Calculated properties

| Compound | Space group | System | Method | Remark | Result |
|---|---|---|---|---|---|
| SrTiP2O8 | C2/c | - | PBEsol+DMFT | - | largest lasting magnetic moment of any d shell in the paramagnetic regime 0.032 Bohr magnetons; maximum short-time (τ = 0) d-shell moment 1.159 Bohr magnetons |
| rhombohedral Y4Zn3In | R-3m | Al-on-In substitution (AlIn), 1 in 4 | PET-OMAD-S (machine-learned potential) | - | substitutional energy 0.24 eV |
| monoclinic V2Mo2S4TeSe3 | Pm | - | TM | - | magnetization M 0.14 Bohr magnetons per atom |
| In4GaAl3N8 | Pm | Sc substituting for In (site 2 of 4), 1 in 8 | DFT-PBEsol | - | calculated largest energy gap near the Fermi level 1.162 eV; calculated HOMO-LUMO gap 1.162 eV |
| alpha-TiCu4 (100) surface | - | 5.8 Å film | hybrid DFT (HSE06) | doubtful: it includes the strain energy of another functional's geometry | surface energy 2.17 J m⁻² |
| trigonal La2SnI2 | P-3m1 | - | rVV10 | without LO-TO splitting | ω_max(Γ) 145 cm⁻¹ |
| MgY3Co8 | R3m | neutral Y vacancy (next to 12 Co and 4 Y), 36-atom cell, from the pure elements | MACE-MPA-0 (machine-learned potential) | - | formation enthalpy 1.13 eV |
| tetragonal Hf5Pd3 | P4/mmm | - | rev-vdW-DF2 | - | density of electronic states g(E) within roughly 0.2 eV on either side of the Fermi level 0.823 states/eV per atom |
| cubic Fr2Se (110) surface | Fm-3m | 6.0 Å film | hybrid DFT (HSE06) | - | surface energy 0.14 J m⁻² |
| monoclinic MgPd3P (010) surface | P21/m | 3.9 Å film | DFT-PBEsol | - | density of electronic states g(E) within roughly 0.2 eV on either side of the Fermi level 0.422 states/eV per atom |
| Hf2MoSi2 | P4/mbm | - | PBEsol+DMFT | - | largest lasting magnetic moment of any d shell in the paramagnetic regime 0.071 Bohr magnetons; maximum short-time (τ = 0) d-shell moment 1.724 Bohr magnetons; quasiparticle mass enhancement factor m*/mb 1.055 |
| monoclinic Zr2N2O | C2/m | - | SCAN+rVV10 | - | calculated lowest direct bandgap 2.391 eV |
| monoclinic CaMn2Bi2 (010) surface | P21/m | 8.1 Å film | DFT-PBEsol | not the ground state | surface energy 0.84 J m⁻² |
| SnPtO4 | - | Ge-on-Sn substitution (GeSn) in a sheet, 16.7% Ge | HSEsol | - | electron affinity 4.84 eV |
| MoPt3 | P4/mmm | Mn substituting for Mo, 1 in 9 | DFT-PBEsol | - | substitutional energy 0.40 eV |
| monoclinic HgSn3SbAs | P21/m | - | DFT (r2SCAN) | - | density of electronic states g(E) within roughly 0.4 eV on either side of the Fermi level 0.441 states/eV per atom |